Simulation summary

crystal	system	functional	remark	log10 of the equilibrium site occupancy (fraction of sites) by the intact molecule at 250 °C, neglecting reactions
amorphous Si₃N₄ with 4.3×10¹⁴ cm⁻² NH₂ and 4.3×10¹⁴ cm⁻² NH	HfCl4 adsorbed on a full inhibitor layer of acetic acid (bound by AcOH + NH2* → C2H3O2* + NH3; 4.3 per nm²), less one molecule per cell,, 1.16 nm² cell, gas at 10 Pa	transition-state theory on r2SCAN+rVV10	not checked against measurements; one patch of a glass that a learned potential made; the slab has a lower form; with estimated vibrations	0.0